Computed values

Crystal, System, Method, Remark, Result
"WCl5/TiN(111) (Ti-terminated, clean)", "molecular adsorbate, areal density 1.08 nm⁻²", r2SCAN+rVV10, "the program warned about an electronic state; may include a change of the slab's magnetic state; the slab's magnetism is unchecked; the slab's magnetism is probably much exaggerated; at best metastable, as a reacted form is lower in r2SCAN+rVV10", "sum of the net atomic Bader charges over the adsorbate -2.97 e; adsorbate-induced work-function shift, Δφ 0.55 eV; adsorbate spin magnetic moment from Hirshfeld partitioning (absolute value) 0.26 μB"
Si-terminated PtSi(011) (axes b < a < c) precovered with 3.8 CH3 per nm² with adsorbed atomic Cl, slab area 1.58 × 10⁻¹⁴ cm² per cell, rev-vdW-DF2, -, Bader net charge Q_ads -0.74 e; ΔWF on adsorption 0.12 eV; largest harmonic frequency of the adsorbed species 309 cm⁻¹
atomic H adsorbed on Al/Ni-terminated NiAl(110) precovered with 3.2 CH2CHCH2 per nm², slab area 0.94 × 10⁻¹⁴ cm² per cell, rev-vdW-DF2, the layer rearranges into a lower form than its reference, Bader net charge Q_ads -0.44 e; ΔWF on adsorption -0.02 eV; largest harmonic frequency of the adsorbed species 1152 cm⁻¹
adsorbed ClF3 on clean In0.5Ga0.5As(110), "molecular adsorbate, areal density 0.69 nm⁻²", r2SCAN+rVV10, "partly dissociated, with a bond stretched by over 18%; the alloy is an ordered stand-in; at best metastable, as a reacted form is lower in r2SCAN+rVV10", sum of the net atomic Bader charges over the adsorbate -0.92 e; adsorption-induced vacuum level shift 0.72 eV
MoO2Cl2 on AlN(10-10) with full OH coverage of the top Al atoms and full H coverage of the top N atoms (one per atom), "molecular adsorbate, areal density 1.08 nm⁻²", r2SCAN+rVV10, "the surface is metastable, as it has a lower form", sum of the net atomic Bader charges over the adsorbate -0.12 e; adsorption-induced vacuum level shift 1.21 eV
H2 adsorbed on Al/Co-terminated CoAl(110) precovered with 3.3 N(CH3)2 per nm², 0.91 nm² cell, rev-vdW-DF2, -, Bader net charge Q_ads -0.02 e; ΔWF on adsorption 0.00 eV; largest harmonic frequency of the adsorbed species 4208 cm⁻¹
atomic hydrogen adsorbed on the Si-terminated (10-12) surface of NbSi2 with 6.5 preadsorbed bromine atoms per nm², slab area 1.53 × 10⁻¹⁴ cm² per cell, rev-vdW-DF2, the surface itself rearranges, Bader net charge Q_ads -0.50 e; ΔWF on adsorption -0.07 eV; largest harmonic frequency of the adsorbed species 1491 cm⁻¹
AlEt3 adsorbed on α-cristobalite SiO2(101) with 4.9 F per nm², "molecular adsorbate, areal density 0.61 nm⁻²", r2SCAN+rVV10, -, sum of the net atomic Bader charges over the adsorbate 0.04 e; adsorption-induced vacuum level shift 0.16 eV
"WF6/m-ZrO2(-111), hydroxylated (terminal OH: 2.3 nm⁻², bridging OH: 2.3 nm⁻², H2O: 2.3 nm⁻²)", "molecular adsorbate, areal density 0.75 nm⁻²", r2SCAN+rVV10, "partly dissociated, with a bond stretched by over 18%; a bond of the surface opens", sum of the net atomic Bader charges over the adsorbate -0.61 e; adsorption-induced vacuum level shift 0.53 eV
AlH3(N(CH3)3) adsorbed on Al-terminated RuAl(100) precovered with 3.1 (Cp) per nm², slab area 1.61 × 10⁻¹⁴ cm² per cell, rev-vdW-DF2, -, Bader net charge Q_ads -0.75 e; ΔWF on adsorption -0.58 eV; largest harmonic frequency of the adsorbed species 3071 cm⁻¹
SiHCl2 adsorbed on Ru/Si-terminated CsCl-type RuSi(110) precovered with 3.1 PF3 per nm², slab area 0.97 × 10⁻¹⁴ cm² per cell, rev-vdW-DF2, -, Bader net charge Q_ads -0.02 e; ΔWF on adsorption 0.07 eV; largest harmonic frequency of the adsorbed species 2150 cm⁻¹
Rh(EtCp)(cod) adsorbed on Rh(211) precovered with 1.1 (EtCp) per nm², "1.78 nm² cell, cod: 1,5-cyclooctadiene", rev-vdW-DF2, "an adsorbate's ring lies on the surface, and has nearly left its metal", Bader net charge Q_ads 0.01 e; ΔWF on adsorption -0.57 eV; largest harmonic frequency of the adsorbed species 3118 cm⁻¹
SiFI2 adsorbed on Si-terminated ZrSi2(021) (c < a < b), -, rev-vdW-DF2, -, "Bader net charge Q_ads -0.45 e; adsorbate-induced work function change, one adsorbate per 0.92 nm² -0.23 eV; largest harmonic frequency of the adsorbed species 829 cm⁻¹"
"OH adsorbed on chlorinated α-Al2O3(0001), with 5.1 terminal Cl and 5.1 bridging OH per nm²", "molecular adsorbate, areal density 0.73 nm⁻²", r2SCAN+rVV10, -, sum of the net atomic Bader charges over the adsorbate -0.55 e; adsorption-induced vacuum level shift -0.30 eV; adsorbate spin magnetic moment from Hirshfeld partitioning (absolute value) 0.37 μB
NO adsorbed on Mo(110) precovered with 3.6 PF3 per nm², 1.12 nm² cell, rev-vdW-DF2, -, Bader net charge Q_ads -1.38 e; ΔWF on adsorption 0.26 eV; largest harmonic frequency of the adsorbed species 641 cm⁻¹
"RuO4 adsorbed on Si(100)-(2×1), with one NH2 and one H on each dimer, and every NH2 on the same side of the row", "coverage 0.85 per nm², intact", r2SCAN+rVV10, "the gap nearly closes, so it's sensitive to the cell and method; at best metastable, as a reacted form is lower in r2SCAN+rVV10; a bond of the surface opens", sum of the net atomic Bader charges over the adsorbate -1.76 e; adsorption-induced vacuum level shift 0.50 eV